DFT results

## nitrided SiO2 on the (0001) and (000-1) faces of 4H-SiC, interstitial H (charge +1; 0.2 Å into the amorphous SiO2 from the interface at the C face (000-1) of 4H-SiC; nearest its centre are H at 0.0 Å, N at 1.0 Å and Si at 2.4 Å) in a stack
PBEsol on HSE06 geometries results
remark: atoms' shifts narrowly missed their lab check; one small model of the interface
defect-induced initial-state C 1s CLS of a single atom at 3.1 Å from the centre of the defect: 0.56 eV
defect-induced initial-state C 1s CLS of a single atom at 3.2 Å from the centre of the defect: 0.55 eV
defect-induced initial-state O 1s CLS of a single atom at 3.2 Å from the centre of the defect: 0.43 eV
defect-induced initial-state N 1s CLS of a single atom at 3.2 Å from the centre of the defect: 0.55 eV
defect-induced initial-state C 1s CLS of a single atom at 3.3 Å from the centre of the defect: 0.52 eV
defect-induced N 1s BE shift without final-state effects (mean of 2 atoms 3.3 Å from the defect center): 0.55 eV